## amorphous SiO2 with 4.1 OH per nm², Si atom (bonded to 2 H, and to O of the surface) of intact adsorbed SiH2, coverage 0.69 per nm²
HSE06 ΔSCF on r2SCAN+rVV10 geometries results
remark: its lab check passed, but had no case like this; one small patch, and a learned potential made the glass; the surface is metastable, as it has a lower form; at best metastable, as a reacted form is lower
binding energy E_b of the silicon 2p3/2 level with respect to the vacuum level of the surface without adsorbates (calibrated to one measured line): 106.20 eV
Si 2p3/2 CLS relative to the substrate component: -2.71 eV

## HfBr4 adsorbed on Ru(0001), with a full layer of H in fcc hollows, coverage 0.99 per nm², intact
r2SCAN+rVV10 results
E_def(surface): 0.00 eV
adsorbate deformation energy: 0.00 eV
interaction term of the adsorption energy, with adsorbate and surface in their deformed geometries: -0.58 eV
adsorption energy contribution from nonlocal vdW correlation: -0.47 eV
ZPE change on adsorption: 0.01 eV
harmonic wavenumber of the highest-frequency adsorbate mode: 277 cm-1

## low-density amorphous structure of InGaZnO₄ at 5.53 grams per cubic centimetre, O atom (bonded to 1 In, 1 Ga and 1 Zn; 2.81 Å from the defect) at an O vacancy holding one H (charge +1; as H on metal; the missing O was bonded to 2 In and 1 Zn; nearest metals In at 2.1 Å, In at 2.1 Å, Zn at 2.7 Å, Zn at 3.6 Å and Zn at 3.6 Å)
r2SCAN results
remark: not checked against measurements; a learned potential made the glass; without the cell's charged background, about 0.2 eV higher per unit of positive charge; with the core hole its sign may differ
ΔE_B(O 1s, initial state) with respect to the pristine-film O average: -0.01 eV
initial-state contribution to the O 1s binding energy shift, referenced to the same atom with no defect present: 0.25 eV

## the reaction SiH3OC(CF3)(CHC(CF3)(O))* → SiH2OC(CF3)(CHC(CF3)(O))* + H* on Ir(111)
r2SCAN+rVV10//rev-vdW-DF2 results
remark: not checked against measurements; a pose with a barely broken bond is lower
Δ_rE for separately adsorbed species: -3.84 eV

## amorphous Al2O3 with 7.2 OH per nm², Si atom (bonded to H and 3 N) of intact adsorbed SiH(NMe2)3, coverage 0.90 per nm²
r2SCAN on r2SCAN+rVV10 geometries results
remark: one small patch, and a learned potential made the glass; the surface is metastable, as it has a lower form
ground-state Bader charge of Si: 2.94 e
final-state partial charge on Si from Bader analysis, including the charge of the core hole: 2.68 e
core-hole-induced increase in the adsorbate's Bader electron count (overestimates CT): 0.11

## Ti2N (space group P42/mnm), Co on Ti's site, rich limits set by the pure elements or spontaneous vacancies, ignoring other compounds
optB86b-vdW on r2SCAN geometries results
remark: not checked against measurements
defect formation energy of dissolved Co, Ti-rich chemical potentials, bulk Co reference: 2.37 eV
defect formation energy of dissolved Co, N-rich chemical potentials, bulk Co reference: 0.19 eV

## F-terminated Si(100)-(2×1), one F per dimer atom, etch step (*Ge)SiF3 + HF(g) → *GeH + SiF4(g) (HF breaking the last Si-Ge back bond; once the site has reacted with 2 F2; Ge in place of two of the site's Si neighbours), 1.18 nm² supercell
rev-vdW-DF2//r2SCAN+rVV10 results
remark: r2SCAN+rVV10 missed its lab check on barriers; a barrierless path may exist; a higher saddle may lie on the way; a lower path may exist; other bonds change too; the saddle covers only a later part of the step; the saddle covers only part of the step
reverse activation barrier relative to the adsorbed products: 1.76 eV

## vitreous Si₂N₂O, reaction Si-N + H2O → Si-OH + H-N of one molecule with one Si-N bond, lowest value found among bonds of this type
r2SCAN+rVV10 results
remark: barely checked against measurements; a learned potential made the glass; probably about 0.2 eV too low, to judge by coupled cluster on molecules
TS energy (relative to the isolated molecule and bare glass): -0.06 eV

## bare TiN(100) substrate compared with an amorphous Si₃N₄ substrate exposing 4.3 NH₂ and 4.3 NH sites per nm², initial uptake of (benzene)(1,3-cyclohexadiene)ruthenium after the inhibitor acetylacetone (enol) (100 Pa; a layer with a one-molecule gap in each cell wherever it stays), precursor partial pressure 10 Pa
transition-state theory on optB88-vdW//r2SCAN+rVV10 (no better than guessing on published processes) results
remark: r2SCAN+rVV10 missed its lab check on sticking probabilities; first steps on ideal surfaces, not a film's selectivity; one patch of a glass that a learned potential made; the limits are for a further step that takes 1 s or no time; the slab has a lower form; this approach missed its lab check on selectivity; uptake on Si3N4 may be too low; uptake on TiN(100) is rough
lower bound of log10 of the TiN(100)-to-Si₃N₄ uptake-rate ratio at 150 °C: 3.2
lower bound of log10 of the TiN(100)-to-Si₃N₄ uptake-rate ratio at 250 °C: 0.3
lower bound of log10 of the TiN(100)-to-Si₃N₄ uptake-rate ratio at 350 °C: -1.7
upper limit of lg(R_TiN(100)/R_Si₃N₄) at T = 150 °C: 10.3
upper limit of lg(R_TiN(100)/R_Si₃N₄) at T = 250 °C: 8.3
upper limit of lg(R_TiN(100)/R_Si₃N₄) at T = 350 °C: 6.9

## m-HfO₂, Cu-on-Hf substitution, charge +1, spin 1, about C1 symmetry, nucleus: O with 1 Cu at 1.80 Å and 2 Hf at 2.08 to 2.20 Å, 2.62 Å from the atom with the most spin
HSE06 results
remark: a lower, rearranged state exists; the ground state is unsure
a_iso(¹⁷O): -1.89 MHz
¹⁷O anisotropic hfi parameter (A∥ − a)/2: -3.95 MHz
¹⁷O NQCC: -8.05 MHz
asymmetry parameter of the electric-field-gradient (EFG) tensor: 0.20
Voronoi spin population of the atom: 0.038 electrons
s contribution to the site's PAW-sphere spin magnetisation: 0.001 electrons

## TiCl₄ adsorbed on a bare GaAs(110) slab, molecular adsorption, coverage 0.74 nm⁻²
r2SCAN+rVV10 results
net charge of the adsorbed species by Bader partitioning: -0.47 e
shift in the local vacuum level above the surface upon adsorption: 0.42 eV

## (100) HfF₄ surface, reaction Hf* + CH3CN(g) → Hf(CH3CN)* at a top Hf atom (originally bonded to 6 F), 1.52 nm² supercell
RPBE//r2SCAN+rVV10 results
remark: not checked against measurements
ΔE_rxn for the ligand-uptake step: -0.69 eV

## anatase TiO₂(001) with 4.7 terminal OH groups per nm², hydroxylated, etch step *Ti + *OH + HF(g) + H2O(g) → *Ti-F + H2O(g) + H2O(g) (HF turning OH into H2O, with H2O as the proton's relay), 1.28 nm² supercell
ωB97M-V//r2SCAN+rVV10 results
remark: not checked against measurements; other bonds change too
ΔE_rxn (separated reactants → separated products): -0.43 eV
ΔE_rxn (separated reactants → adsorbed products, before desorption): -1.26 eV
E_des,total (both gaseous products): 0.83 eV

## 4H-SiC (11-20) surface with the remaining sites H-covered, reaction BH3(g) → BH2* + H* (dissociative adsorption; BH2 goes to the C atom and H to the Si atom) at two bonded surface atoms (bare Si and bare C), 1.07 nm² supercell
ωB97M-V//r2SCAN+rVV10 results
remark: not checked against measurements; the adsorbed state is at another site
adsorption energy before reaction (negative if bound): -0.82 eV

## an isolated pair of neutral Ag and Ir atoms, lowest electronic state found, relative to the separate atoms
scalar-relativistic PBE0 results
remark: not checked against measurements
interaction potential at an internuclear distance of 0.9 Å: 432.9 eV
interaction potential at an internuclear distance of 1 Å: 266.2 eV